DFT results

According to SevenNet-l3i5 (machine-learned potential), Li4Ge4TaNb3O20 in Pm has a volume of 12.8 Å³ per atom.